First-principles data

formula	space group	case	functional	c-axis lattice parameter [Å]	crystallographic density D<sub>x</sub> [g/cm3]	⟨d<sub>NN</sub>⟩ [Å]	minimum first-shell distance around O [Å]	distance from O to its farthest first-shell neighbor [Å]	(100) out-of-plane strain [%]
Nb<sub>2</sub>LaKO<sub>6</sub>	P4/mmm	ε<sub>biax</sub> = -1% in the (100) plane	PBE	7.962	5.811	2.169	1.981	2.055	0.612